Calculated properties

Crystal	Space group	System	Theory	Remark	Result
MnNi6Zn	P-6m2	neutral O interstitial, 24-atom cell, from the pure elements	vdW-DF-C09	doubtful: it includes the strain energy of another functional's geometry	formation enthalpy -0.44 eV
orthorhombic Ti3Pt2NiSi3	Imm2, no. 44	neutral platinum-site vacancy, 36-atom cell, chemical potentials of the pure elements	r2SCAN+rVV10	-	formation enthalpy 3.42 eV
tetragonal CoPt8	I4/mmm, no. 139	(100)-oriented surface, film thickness 4.1 Å	r²SCAN	-	vacuum work function 4.97 eV
CrPt4Cu3	C2/m	-	PBEsol	doubtful: the average over energy may be far from the value at the Fermi level itself, and can even change the other way	spin polarization near the Fermi level 27.65 %
LaPtGe3	P2/m	-	PET-MAD-S 1.6 (machine-learned potential)	without LO-TO splitting	ω_max(Γ) 253 cm^-1
Co5Te6	R-3	-	MACE-MPA-0 (machine-learned potential)	-	E_form -0.14 eV/atom
trigonal Fe7Co2	P-3m1, no. 164	(10-10)-oriented surface, film thickness 10.3 Å	HSE03	-	net magnetic moment μ 2.64 μB/atom
tetragonal Ti3WIr2	P4/mmm, no. 123	(101)-oriented surface, film thickness 8.8 Å	rev-vdW-DF2	doubtful: it includes the strain energy of another functional's geometry	surface energy γ 3.13 J m⁻²